Compound, System, Method, Remark, Result
nitrogen-on-oxygen substitutional defect in InGaZnO4 (amorphous), "at an O site originally bonded to Zn at 1.92 Å, Zn at 1.95 Å, In at 2.09 Å, Zn at 2.22 Å", r2SCAN, "a learned potential made the glass; not checked against measurements, and a related check on crystals missed; a single hole may be bound too weakly; one site in one model", E_CBM - E(0/+1) 0.92 eV; E_CBM - E(−1/0) 0.24 eV; E(0/+1) - E_VBM 0.52 eV; E(−1/0) - E_VBM 1.21 eV
H interstitial in 3:1:2 (In:Ga:Zn) amorphous In-Ga-Zn oxide, mean over sites, r2SCAN, a learned potential made the glass; not checked against measurements; the RPA puts such levels lower in energy, charge transition level ε(+1/-1) below the CBM with the -1 state restricted to the hydride -1.26 eV